First-principles data

Q: What does DFT-PBEsol give for Na segregated at the Σ5 (310)[001] symmetric tilt grain boundary in fcc Cu (Γ = 1/0.81 atoms/nm²) (remark: the same calculation in r2SCAN missed its lab check)?
A: The solute segregation energy to the lowest-energy site from a substitutional site in bulk Cu (negative if bound) is -1.30 eV.

Task: estimate the DFT-r2SCAN result for lanthanum at the coincidence-lattice interface of copper (111) with the nitrogen-terminated (111) face of TiN (substitutional solute on the Cu sublattice at 0.8 Å from the interfacial plane, 0.66 nm² per solute, 4:3 supercell matching, rotation 30°, in-plane strain in TiN of -2.4% and -2.4%) (remark: not checked against measurements; an idealized interface, with no sites tried inside the TiN; may depend strongly on the coverage; the two sides sheared, so it depends on the coverage).
Answer: E_seg vs. substitutional solute in bulk Cu (E_seg < 0: segregation favored) -1.94 eV

Q: What does DFT-r2SCAN give for Mo at the coincidence boundary between Cu (111) and hexagonal wurtzite AlN (0001̄) terminated by N (substitutional solute on the Cu sublattice at 0.8 Å from the interfacial plane, 0.72 nm² per solute, 13:9 supercell matching, rotation 13.9°, in-plane strain in AlN of -2.2% and -2.2%) (remark: not checked against measurements; an idealized interface, with no sites tried inside the AlN; the cell's two interfaces act on each other across the thin layer)?
A: The E_seg vs. substitutional solute in bulk Cu (E_seg < 0: segregation favored) is -0.96 eV.